{"compound": "Br₄CaLi₂", "space_group": "C2/m", "method": "hybrid DFT (HSE06)", "unit cell dimension a [Å]": 13.93, "unit-cell parameter b [Å]": 4.311, "cell parameter along the c axis [Å]": 7.087, "density ρ [g/cm³]": 3.002, "⟨d_NN⟩ [Å]": 2.566, "interaxial angle β in the conventional cell [deg]": 103.8}
{"compound": "Nb₂Pt", "space_group": "C2/m", "method": "DFT (r2SCAN)", "unit cell dimension a [Å]": 4.172, "unit-cell parameter b [Å]": 3.763, "cell parameter along the c axis [Å]": 6.787, "density ρ [g/cm³]": 12.47, "⟨d_NN⟩ [Å]": 2.803, "mean separation ⟨d⟩ between platinum and its 12 closest neighbors [Å]": 2.852}
{"compound": "Al₄InN₄Sb", "space_group": "I-4", "method": "hybrid DFT (HSE06)", "unit cell dimension a [Å]": 7.477, "cell parameter along the c axis [Å]": 4.980, "density ρ [g/cm³]": 4.777, "⟨d_NN⟩ [Å]": 2.006, "mean separation ⟨d⟩ between antimony and its 4 closest neighbors [Å]": 2.507}
{"compound": "NiO₂", "system": "free-standing 2D crystal", "method": "DFT (r2SCAN)", "unit cell dimension a [Å]": 2.773, "z_max − z_min of the atomic positions [Å]": 1.881}
{"compound": "AgAuF₅", "space_group": "C2/c", "system": "Zn incorporated on the Ag sublattice, 1/4 substitution", "method": "r2SCAN+D3(BJ)", "unit cell dimension a [Å]": 6.441, "unit-cell parameter b [Å]": 7.708, "cell parameter along the c axis [Å]": 7.650, "avg. dopant–NN distance (4 neighbors) [Å]": 1.980, "atomic volume change ΔΩ/Ω_0 [%]": 2.359}
{"compound": "Bi₄MgRh₂", "space_group": "R-3m", "system": "Pb incorporated on the Mg sublattice, 1/4 substitution", "method": "DFT (r2SCAN)", "unit cell dimension a [Å]": 4.592, "cell parameter along the c axis [Å]": 28.61, "avg. dopant–NN distance (8 neighbors) [Å]": 3.093, "atomic volume change ΔΩ/Ω_0 [%]": 1.836}
{"compound": "Rh₂Zr", "space_group": "Pnma", "method": "DFT (PBEsol)", "unit cell dimension a [Å]": 5.532, "unit-cell parameter b [Å]": 4.042, "cell parameter along the c axis [Å]": 8.424, "density ρ [g/cm³]": 10.47, "⟨d_NN⟩ [Å]": 2.693, "minimum atomic pair distance r_min [Å]": 2.689}
{"compound": "MoO₃-II", "space_group": "P2₁/m", "system": "Si incorporated on the O sublattice (site 3 of 3), 1/24 substitution", "method": "r2SCAN+rVV10", "unit cell dimension a [Å]": 3.881, "unit-cell parameter b [Å]": 3.718, "cell parameter along the c axis [Å]": 7.215, "avg. dopant–NN distance (2 neighbors) [Å]": 1.632, "atomic volume change ΔΩ/Ω_0 [%]": 1.616}
{"compound": "Mo₂PdV₃", "space_group": "P4/mmm", "method": "DFT (r2SCAN)", "unit cell dimension a [Å]": 3.078, "cell parameter along the c axis [Å]": 9.080}
{"compound": "stannite Cu2CdSnS4", "space_group": "I-42m", "method": "DFT (PBEsol)", "unit cell dimension a [Å]": 5.534, "cell parameter along the c axis [Å]": 10.81, "experimental value": "a = 5.581 Å (tetragonal)"}
{"compound": "fergusonite O₄TaY", "space_group": "C2/c", "system": "K incorporated on the Y sublattice, 1/8 substitution", "method": "hybrid DFT (HSE06)", "unit cell dimension a [Å]": 7.159, "unit-cell parameter b [Å]": 11.00, "cell parameter along the c axis [Å]": 5.110, "avg. dopant–NN distance (8 neighbors) [Å]": 2.678, "atomic volume change ΔΩ/Ω_0 [%]": 3.135}
{"compound": "RuTa₂", "space_group": "P-3m1", "system": "Os incorporated on the Ru sublattice, 1/12 substitution", "method": "DFT (r2SCAN)", "unit cell dimension a [Å]": 4.526, "cell parameter along the c axis [Å]": 5.519, "avg. dopant–NN distance (8 neighbors) [Å]": 2.766, "atomic volume change ΔΩ/Ω_0 [%]": 0.065}